formula & space group & method & remark & result \\
\hline
BaNd2FeS5 & I4/mcm & r2SCAN meta-GGA & - & modulus of elasticity in shear 37.9 GPa; elastic modulus 95.7 GPa; Poisson ratio 0.26; D_calc 5.07 g/cm^3; bulk modulus −V(∂P/∂V) 66.7 GPa; universal anisotropy 0.05 \\
hexagonal ScZrGa & P6_3/mmc, #194 & r2SCAN meta-GGA & - & bare Drude plasma energy 1.83 eV; lowest plasmon frequency 15.44 eV; solar absorptance of an opaque sample 47 %; T_vis of a 10 nm film 29 %; mean imaginary dielectric constant ε₂ due to interband transitions at wavelengths of 800 to 2500 nm 36 \\
rhombohedral K3Tb3HfS8 & R-3m, #166 & r2SCAN+rVV10 & - & electron effective mass for density of states calculations 0.67 m_0; N_c at 300 K 1.4e+19 per cm³; energy separation to the next conduction band 0.25 eV; hole effective mass m_p* 0.85 m_0; density of states effective mass of holes 1.9 m_0; effective valence band density of states (300 K) 6.7e+19 per cm³ \\
rhombohedral LaYMg2Au4 & R-3m, #166 & r2SCAN meta-GGA & - & width of the energy range where the principal components of Re ε differ in sign 0.00 eV; mean imaginary dielectric constant ε₂ due to interband transitions at wavelengths of 800 to 2500 nm 25 \\
tetragonal LaYCu & I4mm, #107 & r2SCAN meta-GGA & - & volume per atom 27 Å³/atom \\
monoclinic C22H12S2 & P2_1, #4 & r2SCAN+rVV10 & - & formation energy per atom 0.0 eV per atom \\
rhombohedral RhPt2Al4 & R-3m, #166 & r2SCAN meta-GGA & metallic, and in good metals electrons carry most of the heat & electronic thermal conductivity LσT at 300 K (Wiedemann–Franz) 160 W/m·K; Pugh's ductility index (B/G) 1.86; longitudinal sound velocity v_L 5.68 km/s; shear-wave speed c_s 3.18 km/s; average sound velocity 3.54 km/s; Debye temperature 426 K; minimum lattice contribution to the thermal conductivity 1.1 W/m·K \\
Sc4CoRu2Sn & R-3m & r2SCAN meta-GGA & - & total magnetic moment per atom 0.0 μ_B/atom \\
tetragonal LaAgCu2F8 & I-4, #82 & r2SCAN meta-GGA & - & formation energy per atom -2.5 eV per atom \\
NaBa4Al2B8O18Cl3 & P42nm & r2SCAN meta-GGA & - & energy separation between the two highest valence bands 0.00 eV \\
hexagonal Sc2CrMn3 & P6_3/mmc, #194 & r2SCAN meta-GGA & - & modulus of the chromium nuclear quadrupole coupling e²Qq/h 11.6 MHz; highest NQR transition frequency for Cr 6.14 MHz; main component V_zz of the EFG tensor at Mn 2.79 ×10²¹ V/m²; EFG asymmetry parameter η at the Mn site 0.40; modulus of the manganese nuclear quadrupole coupling e²Qq/h 22.3 MHz; highest NQR transition frequency for Mn 6.49 MHz \\
C5H6NO7V3 & P21 & r2SCAN+rVV10 & - & mean net atomic charge of N from Bader analysis -1.37 e; mean net atomic charge of H from Bader analysis 0.21 e; mean net atomic charge of V from Bader analysis 2.14 e; mean net atomic charge of C from Bader analysis 0.20 e; mean net atomic charge of O from Bader analysis -1.04 e \\